Computed values

* S on N's site with added H near the interface of Al2O3 on GaN(0001), Al2O3/GaN interface 1, gallium-polar (0001) orientation of the GaN, 4.1 Å into the GaN: hybrid DFT (HSE06) (remark: one site in one model; its depth differs with its charge; not checked against measurements) binding energy of H relative to an interstitial H 5.1 Å into the GaN, E_F at the VBM of GaN (positive = bound) 0.52 eV, binding energy (positive if bound) relative to interstitial H 5.1 Å into the GaN, Fermi level at mid-gap of GaN 0.52 eV